DFT results

Sr2ScIr4Ge3 (P-4m2, tetragonal), aluminum replacing germanium (4-fold site), 1 out of 12 by PBEsol -> N(E) within ~0.4 eV of EF 0.413 states/eV per atom
GeBrAt (P3m1, trigonal), neutral astatine antisite on the bromine site, 27-site supercell, all Δμ = 0 relative to the elemental phases by LDA -> ΔEf 0.89 eV
ordered NaCl0.8Br0.2 (C2/m, monoclinic), (010) face, 4.0 Å thick by MACE-MPA-0 (machine-learned potential) -> specific surface energy 0.29 J m⁻²
Pt5Ag6 (C2/m) by PBEsol -> bulk modulus 181 GPa